Calculated properties

| Crystal | Space group | System | Theory | Remark | Result |
|---|---|---|---|---|---|
| NiAs-type CrTe | No. 194 | (10-10) surface, 14.3 Å thick film | PBE | - | DOS near E<sub>F</sub> (about ±0.2 eV) 0.497 states/eV per atom; spin polarisation in the vicinity of the Fermi level 50.09 %; maximum site-projected spin moment 3.460 μ_B |
| Mg<sub>2</sub>PtAg | No. 123 | (1 1 0) surface, 6.6 Å thick film | PBE | doubtful | DOS near E<sub>F</sub> (about ±0.2 eV) 0.388 states/eV per atom |
| NiSi | No. 59 | (0 0 1) surface, 18.7 Å thick film | r2SCAN | - | DOS near E<sub>F</sub> (about ±0.2 eV) 0.325 states/eV per atom |
| Au3In | Pmmn | (001) surface, 10.3 Å film | PBEsol | - | DOS near E<sub>F</sub> (about ±0.2 eV) 0.342 states/eV per atom |
| W | - | (1 1 1) surface, 4.6 Å thick film | PBEsol | doubtful | DOS near E<sub>F</sub> (about ±0.2 eV) 0.594 states/eV per atom |
| BaAu<sub>2</sub>PbO<sub>4</sub> | No. 12 | (0 1 0) surface, 5.7 Å thick film | PW91 | - | DOS near E<sub>F</sub> (about ±0.2 eV) 0.614 states/eV per atom |
| AuCuSn2 | P-3m1 | - | PBE+D3 | - | DOS near E<sub>F</sub> (about ±0.2 eV) 0.320 states/eV per atom; mean magnitude of the group velocity on the Fermi surface 11.41 10⁵ m/s |
| L10 AuCu | - | (1 1 0) surface, 12.0 Å thick film | PBE | - | DOS near E<sub>F</sub> (about ±0.2 eV) 0.372 states/eV per atom |
| Ir3Rh | C2/m | (010) surface, 4.1 Å film | r2SCAN | - | DOS near E<sub>F</sub> (about ±0.2 eV) 1.612 states/eV per atom |
| PtSeTe | P3m1 | (11-20) surface, 9.8 Å film | PBE | - | DOS near E<sub>F</sub> (about ±0.2 eV) 0.288 states/eV per atom |
| PdAuCuSn<sub>2</sub> | No. 156 | - | r2SCAN | - | DOS near E<sub>F</sub> (about ±0.2 eV) 0.325 states/eV per atom |
| CuAl<sub>2</sub>S<sub>4</sub> | No. 160 | 2D form, 2-layer slab | PBE+D3(BJ) | - | DOS near E<sub>F</sub> (about ±0.2 eV) 0.301 states/eV per atom |